Calculated properties

When an O atom (neighbours Ga at 1.78 Å (which has 4 O), Ga at 1.95 Å (5 O), Ga at 1.96 Å (5 O)) in a-InGaZnO4 (cooling rate 270 K/ps) (defect-free, quenched sample 7) is calculated with LAK ΔSCF on r2SCAN geometries (remark: not checked against measurements; a learned potential made the glass), the core-level O 1s binding-energy shift (relative to its element's mean in the defect-free film) is -0.11 eV.